Q: What does r²SCAN give for Co2NiCuAl2In2 [Pmm2] (1 + 1 superlattice)?
A: The density of states within about 0.4 eV of the Fermi energy is 0.390 states/eV per atom, the spin polarization P close to the Fermi level is -16.88 % and the largest on-site spin moment is 1.035 μ_B.

Q: What does GGA-PBEsol give for RhSnPb [Cmce] (1 + 1 superlattice)?
A: The average volume per atom is 21.5 Å³ per atom.

Q: What does r²SCAN give for PrFeGe₂ [Cmcm]?
A: The net spin moment is 1.28 μB/atom.

Q: What does r²SCAN give for Mn₂CoAl [F4̄3m]?
A: The largest on-site spin moment is 3.620 μ_B.

Task: estimate the GGA-PBEsol result for Ti₆AlSn [P3̄m1] (2 + 2 superlattice).
Answer: average volume per atom 16.7 Å³ per atom

Task: estimate the DD-PBE0 result for SnGeSe4 [I-4] (1 + 1 superlattice).
Answer: calculated bandgap 2.29 eV

Task: estimate the GGA-PBEsol result for TaZn3 [P-6m2].
Answer: E_form 0.06 eV atom⁻¹

Q: What does GAM give for NaLiPbGeBr₆ [R3]?
A: The E_form is -1.14 eV atom⁻¹.